Computed values

In experiments on LiBiO3 (Pccn), the optical gap is 1.8 eV (diffuse reflectance) and the optical gap is 1.7 eV (diffuse reflectance). We ran HSE06 on lithium bismuthate (R-3, #148) and found that its calculated Eg (direct) is 3.09 eV, its bandgap calculated with spin–orbit coupling (SOC) is 2.92 eV, its volumetric mass density is 7.01 g/cc and its energy relative to competing phases is 62 meV per atom.

When Ir8ZnBa7F48 (P1, #1) is calculated with r2SCAN, the mean atomic volume is 14.3 A^3/atom.

When MoCu2O4 (I41/amd, #141) is calculated with r2SCANh, the calculated Eg (direct) is 2.50 eV, the volumetric mass density is 4.65 g/cc and the energy relative to competing phases is 65 meV per atom.

We ran r2SCAN on Co5MnHf2B2 (P4/mbm, #127) (remark: the magnetic order is undecided) and found that its net magnetization is 0.55 μB/atom.

When BiSb3S6 (P21/m) is calculated with r2SCAN+rVV10, the mean atomic volume is 25.0 A^3/atom.

We ran r2SCAN on Al20Ga3Nb5Hf2 (Cmmm, #65) and found that its shear modulus G is 89 GPa and its Young's modulus is 216 GPa.

When Mo2ZnK2O8 (P-3m1, #164) is calculated with r2SCAN, the net magnetization is 0.00 μB/atom.

We ran r2SCAN on Hf2Tl2O5 (P-1, #2) and found that its mean atomic volume is 16.5 A^3/atom.

When NiLi2Ge (F-43m, #216) is calculated with HSE06, the calculated Eg is 0.00 eV.

In experiments on GeO2 (phase not stated), the density is 4.228 g/cm³ (given as specific gravity) and the cohesive energy is 340.9 kcal/mol (atomization energy per formula unit). When germania (Pbcn, #60) is calculated with r2SCAN, the volumetric mass density is 6.26 g/cc, the energy relative to competing phases is 26 meV per atom and the crystal binding energy relative to isolated atoms is 4.94 eV/atom.

We ran r2SCAN+rVV10 on GaZnS2Cl (P-3m1, #164) and found that its net magnetization is 0.00 μB/atom.

We ran r2SCAN+rVV10 on Ru2BaSb2 (I4/mmm, #139) and found that its bulk modulus B0 is 67 GPa.

We ran r2SCAN+rVV10 on Al2SbAs (C2, #5) and found that its mean atomic volume is 25.8 A^3/atom.

We ran r2SCAN on the (100) surface of In3AlP4 (P-43m) and found that its specific surface energy is 1.03 J m⁻².

We ran r2SCAN on the (010) NiAcC2 surface (Pmc21, #26) (NSP calculation) and found that its specific surface energy is 1.12 J m⁻².

We ran r2SCAN+rVV10 on InMgSbTe (I212121, #24) and found that its volumetric mass density is 4.69 g/cc, its energy relative to competing phases is 116 meV per atom and its crystal binding energy relative to isolated atoms is 2.94 eV/atom.

We ran r2SCAN+U on MnK2BAsO6 (P21, #4) and found that its volumetric mass density is 3.16 g/cc and its energy relative to competing phases is 46 meV per atom.

We ran r2SCAN on PtLaO (Cmcm, #63) and found that its net magnetization is 0.00 μB/atom.

When Bi2Se3 (tetradymite, R-3m) is measured, the band gap is 0.27 eV (298 K). We ran HSE06 on bismuth(III) selenide (P321, #150) and found that its calculated Eg is 0.91 eV.

We ran r2SCAN+rVV10 on Sn4AgCs3 (P-4m2, #115) and found that its net magnetization is 0.00 μB/atom.

When Er2GeI2 (R-3m, #166) is calculated with optB86b-vdW (remark: 4f moments left out), the net magnetization is 0.00 μB/atom.

When the (101) Zr3As surface (P42/n, #86) is calculated with r2SCAN, the specific surface energy is 1.77 J m⁻².

When CuBaP (Pnma, #62) is calculated with DD-r2SCANH with spin-orbit coupling, the DD-r2SCANH minimum direct gap minus fundamental gap is 0.00 eV.

We ran r2SCAN on Rh2Co5Fe (Amm2, #38) and found that its mean atomic volume is 11.8 A^3/atom.

When Nb2Sb3S4 (P21/m, #11) is calculated with r2SCAN+D4, the heat of formation is -0.80 eV/atom.

We ran r2SCAN+U+rVV10 on NiSe2O7 (P-1, #2) and found that its mean atomic volume is 13.6 A^3/atom.

We ran r2SCAN on the neutral Va(Ni) defect in Pd7Ni6W5 (Pmmm, #47) and found that its change in net magnetic moment per vacancy is 0.00 Bohr magnetons.

In experiments on TiF4 (Pnma), the density is 2.798 g/cm³ (293.7 K). We ran r2SCAN+U+rVV10 on titanium tetrafluoride (P1, #1) and found that its volumetric mass density is 3.02 g/cc and its energy relative to competing phases is 51 meV per atom.

In experiments on RbF (Fm-3m), the density is 3.86 g/cm³ (halite type) and the cohesive energy is 171 kcal/mol. When rock-salt RbF (Fm-3m) is calculated with r2SCAN, the volumetric mass density is 3.88 g/cc, the energy relative to competing phases is -527 meV per atom and the crystal binding energy relative to isolated atoms is 3.68 eV/atom.

When the (102) SnRu2Ta2Te surface (I-42d, #122) is calculated with r2SCAN, the specific surface energy is 1.98 J m⁻².

When Nb6Ba4O13 (P4mm, #99) is calculated with r2SCAN, the mean atomic volume is 14.7 A^3/atom.

When Cs2S4O13 (C2/c, #15) is calculated with r2SCAN+rVV10, the net magnetization is 0.00 μB/atom.